Computed values

- Ir₃Ge₇ (Im3̄m, No. 229): HSE06 with spin-orbit coupling HSE06+SOC band gap 0.00 eV, E_inv (HSE06, negative for inverted bands) -0.13 eV
- pyrite-type osmium diselenide: HSE06 with spin-orbit coupling HSE06+SOC band gap 0.34 eV, E_inv (HSE06, negative for inverted bands) 0.34 eV